Simulation summary

* TiNb3N4 [Pm-3m], (100) surface: DFT-r2SCAN E_surf 1.2 J m-2
* Ba3La2Sb4 [#15]: DFT-r2SCAN ρ_calc 5.66 g/cm3, E_hull (compound itself excluded from the hull) 32 meV atom⁻¹, cohesive energy per atom 4.08 eV per atom
* CuSi2O5 [#51]: r2SCAN+U ρ_calc 3.40 g/cm3, E_hull (compound itself excluded from the hull) 66 meV atom⁻¹
* Heusler Rh2MnGe: DFT-r2SCAN largest atomic magnetic moment 3.87 μB, saturation magnetization 1.06 T, abs((N_↑ − N_↓)/(N_↑ + N_↓)) at EF 83 %, energy of the lowest non-ferromagnetic order relative to the ferromagnetic state 144 meV per magnetic atom [measured: saturation moment per atom 1.07 μB (L21, spontaneous magnetisation at 4.2 or 5 K)]
* Na3In2 [#213]: DFT-r2SCAN bulk modulus B0 22 GPa
* Mo3ReO12 [P1]: r2SCAN+U volume per atom 13 Å³/atom
* CaCuCoF7 [#15]: DFT-HSE06 net spin moment 0.0 Bohr magnetons per atom
* LaFeGa6 [#123]: DFT-r2SCAN largest atomic magnetic moment 2.30 μB, saturation magnetization 0.00 T, abs((N_↑ − N_↓)/(N_↑ + N_↓)) at EF 0.00 %, energy of the lowest non-ferromagnetic order relative to the ferromagnetic state -31 meV per magnetic atom
* Cs4SiBr3 [I-43m]: DFT-HSE06 calculated bandgap energy 2.2 eV
* VSiF7 [#15]: r2SCAN+U+rVV10 calculated bandgap energy 1.6 eV
* Co2Pd5Pt2Sn [#65]: DFT-r2SCAN G-modulus 61 GPa, E-modulus 165 GPa
* Nb4S5 [#36]: r2SCAN+rVV10 volume per atom 17 Å³/atom